Computed values

formula & case & theory & remark & result \\
\hline
amorphous Si$_3$N$_4$ surface with 4.3 NH$_2$ nm⁻² and 4.3 NH nm⁻² & reaction N-H* + Mo(NMe2)4 → N-Mo(NMe2)3* + HNMe2 (Mo(NMe2)4 = tetrakis(dimethylamido)molybdenum), 1.16 nm² cell & rev-vdW-DF2//r²SCAN+rVV10 & r2SCAN+rVV10 missed its lab check on barriers; its edge-sharing tetrahedra may be unusually reactive; one patch of a glass that a learned potential made; the slab has a lower form & transition-state energy (relative to the separated reactants) 0.03 eV \\
a-SiO$_2$ slab with 4.1 surface OH per nm² & reaction O-[C4H12NSi]* + Ru(EtCp)(dmpd) → O-Ru(EtCp)* + [C4H12NSi]dmpd (Ru(EtCp)(dmpd) = (2,4-dimethylpentadienyl)(ethylcyclopentadienyl)ruthenium) at a full inhibitor layer of bis(dimethylamino)dimethylsilane (bound by SiMe2(NMe2)2 + H* → SiC4H12N* + C2H7N; 2.1 per nm²), less one molecule per cell,, 1.45 nm² cell & rev-vdW-DF2//r²SCAN+rVV10 & not checked against measurements; from a constrained structure, not a true saddle; one patch of a glass that a learned potential made; the reference layer relaxed to a lower form; the slab has a lower form & transition-state energy (relative to the separated reactants) 2.93 eV; activation barrier (from the adsorbed state) 3.74 eV \\
clean (0001) facet of Ru & reaction Ru(tmm)(CO)3 → Ru(tmm)(CO)2* + CO* (Ru(tmm)(CO)3 = tricarbonyl(trimethylenemethane)ruthenium) at a full inhibitor layer of HCOOH (bound by HCOOH → CHO2* + ½ H2; 7.6 per nm²), 1.57 nm² cell & optB88-vdW//r²SCAN+rVV10 & not checked against measurements; the inhibitors move aside, over an unknown barrier & transition-state energy (relative to the separated reactants) 1.59 eV; activation barrier (from the adsorbed state) 2.27 eV; shift of the transition-state energy by the inhibitor (inhibited less uninhibited surface, each at its best site) 4.74 eV; reaction energy (from the separated reactants to the adsorbed products) 0.11 eV \\
amorphous Al2O3 with 7.2 OH per nm² & reaction O-H* + Mo(NtBu)2(NMe2)2 → O-Mo(NtBu)2(NMe2)* + HNMe2 (Mo(NtBu)2(NMe2)2 = bis(tert-butylimido)bis(dimethylamido)molybdenum) at a full inhibitor layer of (dimethylamino)trimethylsilane (bound by SiMe3(NMe2) + H* → SiC3H9* + C2H7N; 2.7 per nm²), 1.11 nm² cell & r²SCAN+rVV10 & not checked against measurements; one patch of a glass that a learned potential made; the slab has a lower form & transition-state energy (relative to the separated reactants) 2.03 eV; shift of the transition-state energy by the inhibitor (inhibited less uninhibited surface, each at its best site) 3.21 eV; reaction energy (from the separated reactants to the adsorbed products) 1.43 eV; reaction energy (from the separated reactants to the separated products) 0.85 eV \\
clean (110) facet of W & reaction Ru(EtCp)2 → Ru(EtCp)* + EtCp* (Ru(EtCp)2 = bis(ethylcyclopentadienyl)ruthenium) at a full inhibitor layer of acetic acid (bound by AcOH → C2H3O2* + ½ H2; 7.4 per nm²), 1.48 nm² cell & r²SCAN+rVV10 & not checked against measurements; a surface atom is drawn up, over an unknown barrier; from a constrained structure, not a true saddle; its electronic state is in doubt; the inhibitors move aside, over an unknown barrier & transition-state energy (relative to the separated reactants) 10.06 eV; activation barrier (from the adsorbed state) 10.66 eV; shift of the transition-state energy by the inhibitor (inhibited less uninhibited surface, each at its best site) 13.47 eV \\